| Compound | Symmetry | System | Theory | Average outward displacement of the defect's nearest neighbors [Å] | max. displacement of host atoms [Å] |
|---|---|---|---|---|---|
| CoNiSi4 | P4/mmm | neutral Co-on-Si antisite, 24-atom cell | PBEsol | -0.014 | 0.048 |
| zirconium disilicide | No. 63 | neutral vacant silicon site (next to 4 Si and 4 Zr), 54-atom supercell | r2SCAN | 0.020 | 0.084 |
| ScIn2GaO6 | R3 | neutral Ga-on-In antisite (site 2 of 2), 40-atom cell | PBE | -0.117 | 0.155 |
| W3MoSSe7 | No. 156 | neutral vacant selenium site (site 4 of 7), 36-atom supercell | PBE+D3(BJ) | -0.080 | 0.090 |
| Hf3TiC2N2 | No. 160 | neutral vacant hafnium site (site 1 of 3), 32-atom supercell | r2SCAN | 0.101 | 0.126 |
| ordered Sn0.1Si0.4Ge0.5 | No. 8 | neutral vacant silicon site (site 2 of 4), 30-atom supercell | PBE | -0.529 | 1.997 |
| ordered In0.5Ga0.5N | No. 156 | neutral vacant indium site, biaxial ε_∥ = -1%, (0001) plane in the ordered lattice's basis, cell size 36 atoms | PBE | 0.067 | 0.253 |
| Pb2SnTiO6 | R3m | neutral Ti-on-Pb antisite (site 2 of 2), 30-atom cell | PBEsol | -0.025 | 0.148 |
| Sc2Ni2SnTe | R3m | neutral Sn-on-Te antisite, 24-atom cell | PBEsol | 0.024 | 0.055 |
| RuRhAl2 | No. 6 | neutral vacant rhodium site (site 1 of 3), 24-atom supercell | PBE | -0.035 | 0.048 |
| CrAl3O6 | No. 146 | neutral vacant aluminum site (site 3 of 3), 40-atom supercell | PBE | 0.177 | 0.202 |
| Mg4GeSiO8 | No. 46 | neutral vacant oxygen site (site 5 of 6), 28-atom supercell | PBE | 0.022 | 0.035 |
| TiO2 | Fd-3m | neutral Ti vacancy, 24-atom cell | PBE | -0.008 | 0.025 |
| Ga7As3Sb4 | No. 1 | neutral arsenic-on-gallium antisite (site 1 of 7), 28-atom supercell | r2SCAN | 0.125 | 0.239 |
| In2GaAlN4 | I-4 | neutral In-on-Ga antisite, 32-atom cell | PBEsol | 0.159 | 0.162 |
| Cs3As5O9 | No. 157 | neutral vacant oxygen site (2-fold site), 34-atom supercell | PBE | 0.258 | 0.292 |